First-principles data

* α-Al2O3 (R-3c), vacancy of Al, charge 0, spin 3/2, about C3 symmetry, nucleus: Al with 6 O at 1.84 to 1.99 Å, 1.87 Å from the atom with the most spin, mean of 3 alike: DD-PBE0 on HSE06 geometries (remark: the ground state is unsure; the isotropic part lacks core polarization) isotropic component of the aluminum-27 hyperfine interaction -6.79 MHz, ²⁷Al anisotropic hyperfine constant b (A∥ = a + 2b) 0.44 MHz